Simulation summary

Within DFT-r2SCAN, LaNiPdAl intermetallic in P3̄m1 is found to have an electronic DOS at the Fermi energy of 0.54 per eV per atom.
Within r2SCAN shifted to the HSE06 gap, the rubidium potassium silver hydride RbKAgH₃ in P2₁/m is found to have a n∞ of 1.75, an ε_inf of 3.06, a RI at 589 nm of 1.84, a birefringence Δn at long wavelengths of 0.083, a Δn at 589 nm of 0.142 and an Abbe number Vd of 10.
ordered Cr₂Se₁.₅S₁.₅ in R3 was studied in DFT-r2SCAN, where its separation of the two highest valence bands in the VBM spin channel equals 0.00 eV.
Within DFT-r2SCAN, the calcium gold germanide Ca₃Au₂Ge₄ in C2/m is found to have an average partial charge on calcium by Bader partitioning of 1.45 e, an average partial charge on gold by Bader partitioning of -1.13 e and an average partial charge on germanium by Bader partitioning of -0.52 e.